Calculated properties

With GGA-PBEsol, we obtain for BaCu2S2 (I4/mmm) (+1.5% biaxial strain in the (001) plane) a strain energy per atom of 2.241 meV per atom.